Computed values

compound, case, method, remark, result
elementary step Rh(acac)3* → Rh(acac)2* + acac* on Rh(211) with 5.6 NH nm⁻² preadsorbed, "1.78 nm² cell, acac: acetylacetonate", harmonic transition-state theory on rev-vdW-DF2, "this method missed its lab check on clean surfaces' barriers; DFT didn't follow the whole path; may be too fast, as any rise to the separated fragments isn't counted", log₁₀ of the forward rate constant kf (s⁻¹) at 200 °C -2.6; log₁₀ of the forward rate constant kf (s⁻¹) at 300 °C -0.1; log₁₀ of the forward rate constant kf (s⁻¹) at 400 °C 1.6
elementary step Ru(acac)3* → Ru(CH3C(O)CHC(CH2)O)(acac)2* + H* on Ru(10-15) with 5.9 O nm⁻² preadsorbed, "1.69 nm² cell, acac: acetylacetonate", harmonic transition-state theory on RPBE//rev-vdW-DF2, "the layer rearranges into a higher form than its reference, and a lower one may exist; the search may have missed a lower arrangement of the layer; may be too fast, as any rise to the separated fragments isn't counted; the reactant is unbound in this method, so this means little", log₁₀ of the forward rate constant kf (s⁻¹) at 200 °C 5.8; log₁₀ of the forward rate constant kf (s⁻¹) at 300 °C 6.8; log₁₀ of the forward rate constant kf (s⁻¹) at 400 °C 7.6
the reaction CH3CH2OH* → CH3CH2O* + H* on Mo(110) precovered with 1.7 C6H6 per nm², 1.75 nm² cell, harmonic transition-state theory on r2SCAN+rVV10//rev-vdW-DF2, the same calculation in rev-vdW-DF2 missed its lab check on clean surfaces' barriers, "log₁₀ of the forward rate constant kf (s⁻¹) at 200 °C 13.0; log₁₀ of the forward rate constant kf (s⁻¹) at 300 °C 13.1; log₁₀ of the forward rate constant kf (s⁻¹) at 400 °C 13.1; lg(k_rev/s⁻¹) at 300 °C, site-normalised, unit coverages -3.4"
CH3CH2OH* → CH3CH2O* + H* on Ir(111) at a MeCp precoverage of 1.9 nm⁻², lateral cell area: 1.61 nm², harmonic transition-state theory on rev-vdW-DF2, this method missed its lab check on clean surfaces' barriers, "log₁₀ of the forward rate constant kf (s⁻¹) at 200 °C 7.5; log₁₀ of the forward rate constant kf (s⁻¹) at 300 °C 8.3; log₁₀ of the forward rate constant kf (s⁻¹) at 400 °C 8.9; lg(k_rev/s⁻¹) at 300 °C, site-normalised, unit coverages 8.6"